LaLu$_{2}$Pt$_{2}$ (P3m1, trigonal)
functional: GGA-PBEsol
calculated band gap: 0.00 eV

Ti$_{2}$NiPt (Pmm2, orthorhombic)
functional: r²SCAN
mean atomic volume: 14.5 Å³ per atom

L21 Mn$_{2}$CrAl
functional: BEEF-vdW
net magnetic moment μ: 0.26 μB per atom

CsMnF$_{4}$ (P4/mmm, tetragonal)
functional: r2SCAN+U
calculated band gap: 1.13 eV